## pyrochlore yttrium dititanate (No. 227), holes
HSE06 with spin–orbit coupling results
Seebeck coefficient at 900 K (doping 1e+18 per cm³): 808 μV/K
Seebeck coefficient at 900 K (doping 1e+19 per cm³): 609 μV/K
Seebeck coefficient at 900 K (doping 1e+20 per cm³): 411 μV/K
Seebeck coefficient at 900 K (doping 1e+21 per cm³): 212 μV/K

## NdBi2O4I (No. 123), electrons as charge carriers
hybrid DFT (HSE06) results
Seebeck coefficient at 900 K (doping 1e+18 per cm³): -467 μV/K
Seebeck coefficient at 900 K (doping 1e+19 per cm³): -273 μV/K
Seebeck coefficient at 900 K (doping 1e+20 per cm³): -109 μV/K

## K2ZnTe2 (Ibam), electrons
HSE06 with spin–orbit coupling results
Seebeck coefficient at 900 K (doping 1e+18 per cm³): -656 μV/K
Seebeck coefficient at 900 K (doping 1e+19 per cm³): -458 μV/K
Seebeck coefficient at 900 K (doping 1e+20 per cm³): -266 μV/K
Seebeck coefficient at 900 K (doping 1e+21 per cm³): -111 μV/K

## Li2Ta4O11 (R-3c), holes
HSE06 with spin–orbit coupling results
Seebeck coefficient at 900 K (doping 1e+18 per cm³): 801 μV/K
Seebeck coefficient at 900 K (doping 1e+19 per cm³): 603 μV/K
Seebeck coefficient at 900 K (doping 1e+20 per cm³): 406 μV/K
Seebeck coefficient at 900 K (doping 1e+21 per cm³): 221 μV/K

## La2AuP2O (No. 12), holes
r2SCAN with spin–orbit coupling results
remark: The undoped crystal's own electrons and holes change the coefficient by 10 μV/K or more up to 10¹⁹ per cm³ at 300 K, up to 10²⁰ at 600 K and up to 10²⁰ at 900 K, and the second set's often at heavier doping and lower temperature too. Those values, of which some even have their sign reversed, hang on the gap, and on giving electrons and holes the same relaxation time. r2SCAN usually makes a gap too narrow. HSE06 gives these bands a gap of 0.18 eV
Seebeck coefficient at 900 K (doping 1e+18 per cm³): -16 μV/K
Seebeck coefficient at 900 K (doping 1e+19 per cm³): -9 μV/K
Seebeck coefficient at 900 K (doping 1e+20 per cm³): 47 μV/K
Seebeck coefficient at 900 K (doping 1e+21 per cm³): 45 μV/K

## Rb2PdI2Br4 (No. 139), electrons as charge carriers
r2SCAN with spin–orbit coupling results
remark: The undoped crystal's own electrons and holes change the coefficient by 10 μV/K or more up to 10¹⁹ per cm³ at 600 K and up to 10¹⁹ at 900 K, and the second set's often at heavier doping and lower temperature too. Those values hang on the gap, and on giving electrons and holes the same relaxation time. r2SCAN usually makes a gap too narrow. HSE06 gives these bands a gap of 0.85 eV
Seebeck coefficient at 900 K (doping 1e+18 per cm³): -249 μV/K
Seebeck coefficient at 900 K (doping 1e+19 per cm³): -261 μV/K
Seebeck coefficient at 900 K (doping 1e+20 per cm³): -202 μV/K
Seebeck coefficient at 900 K (doping 1e+21 per cm³): -53 μV/K

## tungsten aluminum boride (WAlB) (No. 63), electrons as charge carriers
r2SCAN with spin–orbit coupling results
remark: The undoped crystal's own electrons and holes change the coefficient by 10 μV/K or more up to 10²¹ per cm³ at 300 K, up to 10²¹ at 600 K and up to 10²¹ at 900 K, and the second set's often at heavier doping and lower temperature too. Those values hang on the overlap, and on giving electrons and holes the same relaxation time. r2SCAN can close a real gap. HSE06 gives these bands no gap
Seebeck coefficient at 900 K (doping 1e+18 per cm³): -20 μV/K
Seebeck coefficient at 900 K (doping 1e+19 per cm³): -21 μV/K
Seebeck coefficient at 900 K (doping 1e+20 per cm³): -21 μV/K
Seebeck coefficient at 900 K (doping 1e+21 per cm³): -27 μV/K

## Ba2Lu2O5 (P4/mmm), electrons
r2SCAN with spin–orbit coupling results
Seebeck coefficient at 900 K (doping 1e+18 per cm³): -591 μV/K
Seebeck coefficient at 900 K (doping 1e+19 per cm³): -394 μV/K
Seebeck coefficient at 900 K (doping 1e+20 per cm³): -205 μV/K
Seebeck coefficient at 900 K (doping 1e+21 per cm³): -68 μV/K